Computed values

wurtzite OZn, iridium at the zinc position, lowest-energy configuration for each charge state by hybrid DFT (HSE06) (remark: not checked against measurements) => (2+/3+) thermodynamic transition level above the valence band edge 0.70 eV, pressure dependence of the (+3/+2) level above EV, d(ET − EV)/dP -40 meV/GPa, pressure dependence of the (+3/+2) level depth below EC, d(EC − ET)/dP 56 meV/GPa
YAG (Y3Al5O12) (space group Ia-3d), Ce on Y's site by hybrid DFT (HSE06) (remark: less sure for a partly filled d or f shell; a charge may not be stable; the carriers may be the host's own; the host's gap may be too narrow; not checked against measurements) => (1-/0) thermodynamic transition level above the valence band edge 6.18 eV, (1-/0) thermodynamic transition level below the conduction band edge 0.10 eV
B1 PbS, interstitial nickel by r²SCAN+rVV10 with HSE06 band edges (remark: a lower state may be missing; spin-orbit coupling matters here, and is left out; less sure for a partly filled d or f shell; this method missed its lab check) => (0/1+) thermodynamic transition level above the valence band edge 0.35 eV, (0/1+) thermodynamic transition level below the conduction band edge 0.45 eV [observed: PbS (Fm-3m): defect level below the conduction band = 0.03 eV (for Ni, donor, interstitial, Hall effect)]
an extra Ti atom in amorphous AlN, mean over cells' lowest sites by DFT (r2SCAN) (remark: not checked against measurements; a learned potential made the glass; an electronic state is unsure) => (1+/2+) thermodynamic transition level above the valence band edge 1.26 eV, (0/1+) thermodynamic transition level above the valence band edge 2.08 eV
cubic CaF2, rhodium at the calcium position by DD-RSH-CAM (remark: less sure for a partly filled d or f shell; the host's gap may be too wide) => (1+/2+) thermodynamic transition level above the valence band edge 4.16 eV, (1+/2+) thermodynamic transition level below the conduction band edge 9.18 eV, (0/1+) thermodynamic transition level above the valence band edge 5.46 eV, (0/1+) thermodynamic transition level below the conduction band edge 7.88 eV, (1-/0) thermodynamic transition level above the valence band edge 9.16 eV, (1-/0) thermodynamic transition level below the conduction band edge 4.18 eV
O6Pb2TiZr (space group R3m), interstitial gold by DD-RSH-CAM (remark: a lower state may be missing; spin-orbit coupling matters here, and is left out; less sure for a partly filled d or f shell; an unsure finite-size correction; this method missed its lab check) => (3+/5+) thermodynamic transition level above the valence band edge 0.69 eV, (3+/5+) thermodynamic transition level below the conduction band edge 3.72 eV
MgSe8Zn7 (space group F-43m), interstitial arsenic, ordered alloy by r²SCAN with HSE06 band edges (remark: a lower state may be missing; the host's gap may be too narrow) => (0/1+) thermodynamic transition level above the valence band edge 1.42 eV, (0/1+) thermodynamic transition level below the conduction band edge 1.08 eV, (1-/0) thermodynamic transition level above the valence band edge 1.74 eV, (1-/0) thermodynamic transition level below the conduction band edge 0.75 eV
an extra Au atom in amorphous SiO2, mean over cells' lowest sites by PBEsol on r²SCAN geometries (remark: not checked against measurements; a learned potential made the glass) => (0/1+) thermodynamic transition level above the valence band edge 3.16 eV, (1-/0) thermodynamic transition level above the valence band edge 3.22 eV
rhombohedral AlLaO3, boron at the oxygen position by r²SCAN with HSE06 band edges (remark: r2SCAN misplaces the host's 4f levels; an unsure finite-size correction; the host's gap may be too narrow) => (3+/5+) thermodynamic transition level above the valence band edge 2.92 eV, (3+/5+) thermodynamic transition level below the conduction band edge 2.40 eV
ordered inverse spinel O4SnZn2 (space group P4122), interstitial silver by r²SCAN with HSE06 band edges (remark: a lower state may be missing; less sure for a partly filled d or f shell; the host's gap may be too narrow) => (1+/2+) thermodynamic transition level above the valence band edge 1.14 eV, (1+/2+) thermodynamic transition level below the conduction band edge 2.13 eV
ruthenium interstitial in amorphous TiSi2O6, cell average, taking the minimum-energy configuration from each cell by HSE06 on r²SCAN geometries (remark: not checked against measurements; a learned potential made the glass) => (2+/3+) thermodynamic transition level above the valence band edge 1.59 eV
WO3 (space group P21/c), interstitial Ni by DD-RSH-CAM (remark: a lower state may be missing; not converged with the cell's size; less sure for a partly filled d or f shell; a less sure level; this method missed its lab check) => (0/2+) thermodynamic transition level above the valence band edge 2.99 eV, (0/2+) thermodynamic transition level below the conduction band edge 0.87 eV
Zn_Mo defect in a free-standing 2H-MoSe2 monolayer by hybrid DFT (HSE06) (remark: a charge is only barely stable; such values missed their lab check) => (0/1+) thermodynamic transition level above the valence band edge 0.12 eV, (0/1+) thermodynamic transition level below the conduction band edge 1.86 eV, charge-state transition energy E(+1/0) on the absolute vacuum scale -5.61 eV
baddeleyite-type HfO2, complex formed by interstitial copper and scandium at the hafnium position, lowest-energy configuration for each charge state by DFT (r2SCAN) (remark: not checked against measurements) => (0/1+) thermodynamic transition level above the valence band edge 2.09 eV, pressure dependence of the (+1/0) level above EV, d(ET − EV)/dP -5 meV/GPa, pressure dependence of the (+1/0) level depth below EC, d(EC − ET)/dP 10 meV/GPa
monoclinic ZrO2 (space group P21/c), Sn on Zr's site, net spin 0 μB at charge 0 and 1 μB at charge -1 by HISS (remark: one charge is never the lowest (negative U); this method missed its lab check) => (1-/0) thermodynamic transition level above the valence band edge 5.42 eV, (1-/0) thermodynamic transition level below the conduction band edge 0.72 eV
orthorhombic O3PbZr, interstitial arsenic by G0W0@r²SCAN + r²SCAN relaxation energies (remark: a lower state may be missing; the host's gap is unsure; not converged with the cell's size; not checked against measurements) => (2+/3+) thermodynamic transition level above the valence band edge 2.24 eV, (3-/1-) thermodynamic transition level above the valence band edge 3.01 eV
La_Mo defect in a free-standing 2H-MoTe2 monolayer by dielectric-dependent range-separated hybrid r²SCAN (remark: a charge is only barely stable; such values missed their lab check) => (0/1+) thermodynamic transition level above the valence band edge 0.07 eV, (0/1+) thermodynamic transition level below the conduction band edge 1.83 eV, charge-state transition energy E(+1/0) on the absolute vacuum scale -5.33 eV
AlAs8Ga7 (space group F-43m), nickel at the gallium position, atomically ordered alloy, substitution at the 4a Wyckoff site, 4 neighbouring As atoms, average site–As distance 2.46 Å by r²SCAN with HSE06 band edges (remark: spin-orbit coupling matters here, and is left out; less sure for a partly filled d or f shell; this method missed its lab check) => (1-/0) thermodynamic transition level above the valence band edge 0.51 eV, (1-/0) thermodynamic transition level below the conduction band edge 0.98 eV
substitutional defect Sb_S in an unsupported GaS sheet one monolayer thick by hybrid DFT (HSE06) (remark: such values missed their lab check) => (0/1+) thermodynamic transition level above the valence band edge 0.36 eV, (0/1+) thermodynamic transition level below the conduction band edge 2.88 eV, charge-state transition energy E(+1/0) on the absolute vacuum scale -6.41 eV, (1-/0) thermodynamic transition level above the valence band edge 1.26 eV, (1-/0) thermodynamic transition level below the conduction band edge 1.97 eV, charge-state transition energy E(0/-1) on the absolute vacuum scale -5.51 eV
an extra Ag atom in amorphous Ta2O5, mean over cells' lowest sites by PBEsol on r²SCAN geometries (remark: not checked against measurements; a learned potential made the glass; charge or spin leaves the guest in some cells; a charge between them is left out, as it didn't stay on the guest) => (1-/1+) thermodynamic transition level above the valence band edge 3.04 eV
rutile GeO2 (space group P42/mnm), mercury at the germanium position, total magnetic moment 0 μB for q = +2 and 1 μB for q = +1 by DFT (r2SCAN) (remark: one charge would lose its carrier to a band; this method missed its lab check) => (1+/2+) thermodynamic transition level above the valence band edge -0.50 eV, (1+/2+) thermodynamic transition level below the conduction band edge 3.01 eV
In on S's site in free-standing monolayer 1T-HfS2 by r²SCAN+rVV10 + SOC (remark: a shallow level, mostly set by the cell's size; depends on the cell's size; such values missed their lab check) => (0/1+) thermodynamic transition level above the valence band edge 1.36 eV, (0/1+) thermodynamic transition level below the conduction band edge 0.21 eV, charge-state transition energy E(+1/0) on the absolute vacuum scale -5.28 eV
Al3GaP4 (space group P-43m), hydrogen at the phosphorus position, ordered alloy by G0W0@r²SCAN + r²SCAN relaxation energies (remark: not converged with the cell's size; not checked against measurements) => (0/2+) thermodynamic transition level above the valence band edge 1.17 eV
S3SeZn4 (space group P-43m), silicon at the sulfur position, ordered alloy by DD-RSH-CAM => (2+/4+) thermodynamic transition level above the valence band edge 1.04 eV, (2+/4+) thermodynamic transition level below the conduction band edge 2.66 eV, (1-/0) thermodynamic transition level above the valence band edge 2.22 eV, (1-/0) thermodynamic transition level below the conduction band edge 1.48 eV, (2-/1-) thermodynamic transition level above the valence band edge 2.94 eV, (2-/1-) thermodynamic transition level below the conduction band edge 0.77 eV